First-principles data

BeCd4SSe4 (R3m), (11-20) surface, 8.2 Å film by DFT-r2SCAN => specific surface energy 0.28 J/m²
tetragonal Ti₄HfC₂N₃ (I4mm, tetragonal), (110) facet, 4.3 Å thick film by DFT-HSE06 (remark: doubtful: it includes the strain energy of another functional's geometry) => specific surface energy 1.66 J/m²
α-lithium azide, (010) facet, 6.6 Å thick film by DFT-HSE06 => specific surface energy 0.13 J/m²
RbAg3Se2 (C2/m), (110) surface, 8.3 Å film by DFT-PBEsol => specific surface energy 0.34 J/m²
hexagonal Al₃Ga₂CuY₃ (P6̄2m, hexagonal), (101̄0) facet, 12.0 Å thick film by DFT-HSE06 (remark: doubtful: it includes the strain energy of another functional's geometry) => specific surface energy 1.36 J/m²
rutile germania (P4₂/mnm, tetragonal), (100) facet, 4.4 Å thick film by DFT-PBEsol => specific surface energy 1.00 J/m²
rhombohedral In₄Ag₂RhBa (R3̄m, rhombohedral), (112̄0) facet, 4.6 Å thick film by DFT-r2SCAN => specific surface energy 0.71 J/m²
Ca2Au2PSb (P3m1), (11-20) surface, 6.7 Å film by PET-OMat-S (machine-learned potential) => specific surface energy 0.43 J/m²